First-principles data

1. orthorhombic TiTaO₄ (#31), (100) in-plane biaxial strain of +1%: LAK DOS within ~0.4 eV of EF 0.370 states/eV per atom, spin polarisation near the Fermi level 52.79 %, largest local magnetic moment (spin contribution) 0.475 μB
2. cubic Pb₂HfSnO₆ (#225): DFT (LDA) calculated lowest direct bandgap 2.492 eV
3. Sn2Pb3Se4Te (I4mm): DFT (LDA) volume 28 Å^3/atom
4. hexagonal MgMn₆Sn₆ (#191), ferromagnetic (101̄1) planes stacked antiferromagnetically: DFT (r2SCAN) magnetization M 0.0 μB per atom